First-principles data

O substituting for S (site 1 of 2) in Sc6Ge2PS3 (P-1) (1 in 9) was studied in GAM, where its density of states within about 0.4 eV of the Fermi energy equals 0.303 states/eV per atom. Within DFT-HSE06, the (100) surface of layered perovskite Sr2RuO4 (I4/mmm) (3.8 Å film) is found to have a density of states within about 0.2 eV of the Fermi energy of 0.217 states/eV per atom. The (110) surface plane of tetragonal Mg₄In₂N (I4₁/amd, #141) (7.7 Å film) was studied in DFT-HSE06 (remark: doubtful), where its density of states within about 0.2 eV of the Fermi energy equals 0.342 states/eV per atom. Within MACE-MPA-0 (machine-learned potential), ZnHg3S2Se2 (C2) is found to have a bulk modulus K of 47 GPa. A neutral Na vacancy in trigonal Cs₂NaMnH₆ (P3̄m1, #164) (60-atom cell) was studied in HISS (remark: doubtful), where its calculated largest eigenvalue gap in the neighborhood of the Fermi level equals 2.431 eV. The (010) surface plane of double perovskite Y₂CoMnO₆ (5.6 Å film) was studied in HSE12s, where its magnetic moment equals 0.60 μB/atom. Within DFT-HSE06, a thin film exposing the (001) face of CaPtH₄ (about 10 Å thick (on the ordered crystal's own axes), with Br for the outermost H) (remark: doubtful: this k-mesh is coarse for a metal) is found to have an electron work function of 3.26 eV. Within DFT-HSE06, Pb5STe3Se (Imm2) is found to have a calculated VBM–CBM gap of 0.79 eV.